First-principles data

HSE06 + SOC predicts that free holes in AgZn₂GaO₄ (space group I4̄2m) has a Seebeck coefficient at 900 K and a carrier concentration of 1e+18 cm⁻³ of 849 μV/K, a Seebeck coefficient at 900 K and a carrier concentration of 1e+19 cm⁻³ of 653 μV/K, a Seebeck coefficient at 900 K and a carrier concentration of 1e+20 cm⁻³ of 454 μV/K and a Seebeck coefficient at 900 K and a carrier concentration of 1e+21 cm⁻³ of 256 μV/K.

HSE06 + SOC gives free holes in CuCd₂InS₄ (space group I4̄2m) a Seebeck coefficient at 900 K and a carrier concentration of 1e+18 cm⁻³ of 756 μV/K, a Seebeck coefficient at 900 K and a carrier concentration of 1e+19 cm⁻³ of 558 μV/K, a Seebeck coefficient at 900 K and a carrier concentration of 1e+20 cm⁻³ of 361 μV/K and a Seebeck coefficient at 900 K and a carrier concentration of 1e+21 cm⁻³ of 172 μV/K.

r2SCAN + SOC gives holes in Ba3SrCa2Te6 (space group C2/m) a Seebeck coefficient at 900 K and a carrier concentration of 1e+18 cm⁻³ of 618 μV/K, a Seebeck coefficient at 900 K and a carrier concentration of 1e+19 cm⁻³ of 421 μV/K, a Seebeck coefficient at 900 K and a carrier concentration of 1e+20 cm⁻³ of 231 μV/K and a Seebeck coefficient at 900 K and a carrier concentration of 1e+21 cm⁻³ of 79 μV/K.

HSE06 + SOC predicts that electrons in CuScZrSe4 (space group Imma) has a Seebeck coefficient at 900 K and a carrier concentration of 1e+18 cm⁻³ of -48 μV/K, a Seebeck coefficient at 900 K and a carrier concentration of 1e+19 cm⁻³ of -194 μV/K and a Seebeck coefficient at 900 K and a carrier concentration of 1e+20 cm⁻³ of -153 μV/K.

HSE06 + SOC gives conduction electrons in NbO(AsO₄) (space group P4/n) a Seebeck coefficient at 900 K and a carrier concentration of 1e+18 cm⁻³ of -662 μV/K, a Seebeck coefficient at 900 K and a carrier concentration of 1e+19 cm⁻³ of -464 μV/K, a Seebeck coefficient at 900 K and a carrier concentration of 1e+20 cm⁻³ of -269 μV/K and a Seebeck coefficient at 900 K and a carrier concentration of 1e+21 cm⁻³ of -93 μV/K.

HSE06 + SOC predicts that conduction electrons in AgIn₃Se₅ (space group P1) has a Seebeck coefficient at 900 K and a carrier concentration of 1e+18 cm⁻³ of -387 μV/K, a Seebeck coefficient at 900 K and a carrier concentration of 1e+19 cm⁻³ of -201 μV/K and a Seebeck coefficient at 900 K and a carrier concentration of 1e+20 cm⁻³ of -71 μV/K.

r2SCAN + SOC predicts that holes in Sb4O5Br2 (space group P21/c) has a Seebeck coefficient at 900 K and a carrier concentration of 1e+18 cm⁻³ of 703 μV/K, a Seebeck coefficient at 900 K and a carrier concentration of 1e+19 cm⁻³ of 505 μV/K, a Seebeck coefficient at 900 K and a carrier concentration of 1e+20 cm⁻³ of 313 μV/K and a Seebeck coefficient at 900 K and a carrier concentration of 1e+21 cm⁻³ of 144 μV/K.

r2SCAN + SOC predicts that free holes in CsMo₃S₃ (space group P6₃/m) (remark: The undoped crystal's own electrons and holes change the coefficient by 10 μV/K or more up to 10²⁰ per cm³ at 300 K, up to 10²⁰ at 600 K and up to 10²⁰ at 900 K, and the second set's often at heavier doping and lower temperature too. Those values, of which some even have their sign reversed, hang on the gap, and on giving electrons and holes the same relaxation time. r2SCAN usually makes a gap too narrow. HSE06 gives these bands a gap of 0.02 eV) has a Seebeck coefficient at 900 K and a carrier concentration of 1e+18 cm⁻³ of -3 μV/K, a Seebeck coefficient at 900 K and a carrier concentration of 1e+19 cm⁻³ of -3 μV/K and a Seebeck coefficient at 900 K and a carrier concentration of 1e+20 cm⁻³ of -6 μV/K.

HSE06 + SOC predicts that holes in Rb2BaMo2O8 (space group R-3m) (remark: The holes are so heavy that they may hop rather than move in bands, which the calculation assumes) has a Seebeck coefficient at 900 K and a carrier concentration of 1e+18 cm⁻³ of 882 μV/K, a Seebeck coefficient at 900 K and a carrier concentration of 1e+19 cm⁻³ of 684 μV/K, a Seebeck coefficient at 900 K and a carrier concentration of 1e+20 cm⁻³ of 486 μV/K and a Seebeck coefficient at 900 K and a carrier concentration of 1e+21 cm⁻³ of 289 μV/K.

HSE06 + SOC gives conduction electrons in SrNiC₂ (space group Amm2) a Seebeck coefficient at 900 K and a carrier concentration of 1e+18 cm⁻³ of -12 μV/K, a Seebeck coefficient at 900 K and a carrier concentration of 1e+19 cm⁻³ of -223 μV/K, a Seebeck coefficient at 900 K and a carrier concentration of 1e+20 cm⁻³ of -312 μV/K and a Seebeck coefficient at 900 K and a carrier concentration of 1e+21 cm⁻³ of -140 μV/K.

HSE06 + SOC predicts that holes in Ba4Nb2O9 (space group P63/m) (remark: The holes are so heavy that they may hop rather than move in bands, which the calculation assumes) has a Seebeck coefficient at 900 K and a carrier concentration of 1e+18 cm⁻³ of 830 μV/K, a Seebeck coefficient at 900 K and a carrier concentration of 1e+19 cm⁻³ of 632 μV/K, a Seebeck coefficient at 900 K and a carrier concentration of 1e+20 cm⁻³ of 434 μV/K and a Seebeck coefficient at 900 K and a carrier concentration of 1e+21 cm⁻³ of 235 μV/K.

HSE06 + SOC predicts that conduction electrons in Sr₂Bi₂O₂S₃ (space group C2/m) has a Seebeck coefficient at 900 K and a carrier concentration of 1e+18 cm⁻³ of -673 μV/K, a Seebeck coefficient at 900 K and a carrier concentration of 1e+19 cm⁻³ of -475 μV/K, a Seebeck coefficient at 900 K and a carrier concentration of 1e+20 cm⁻³ of -278 μV/K and a Seebeck coefficient at 900 K and a carrier concentration of 1e+21 cm⁻³ of -92 μV/K.